First-principles data

Compound, Functional, Remark, Bond dissociation energy at 0 K [eV]
vapor-phase elimination of atomic Cl from SbHCl to give SbH, PBE0-D3(BJ)//ωB97X-D3(BJ), not checked against measurements, 3.17